Simulation summary

SnPdCa [Pnma, #62] | r2SCAN | heat of formation: -0.8 eV atom⁻¹
Fe₃Ba₂O₇ [P-42₁m, #113] | r2SCAN | heat of formation: -2.1 eV atom⁻¹